Formula, Symmetry, System, Functional, Remark, Axial ⁹¹Zr hyperfine coupling b (A∥ = a + 2b) [MHz]
monoclinic ZrO₂, -, "Ni substitutional on Zr, charge +2, spin 1, about C1 symmetry, nucleus: Zr with 7 O at 2.03 to 2.38 Å, 2.38 Å from the atom with the most spin", r²SCAN on HSE06 geometries, "hardly checked against measurements for such a metal; a lower, rearranged state exists; the isotropic part lacks core polarization; in a test radical the isotropic part was over 25% off the all-electron value", -0.48
Hf1 O4 Zr1, Pc, "S substitutional on O, polar orthorhombic phase, Hf and Zr in alternate (001) planes, charge +3, spin 1/2, on the O site with 2 Hf and 1 Zr at a mean 2.11 Å, about C1 symmetry, nucleus: Zr with 7 O at 1.97 to 2.37 Å, 4.38 Å from the atom with the most spin", DD-PBE0 on HSE06 geometries, this charge is never the stable one; the isotropic part lacks core polarization, -4.78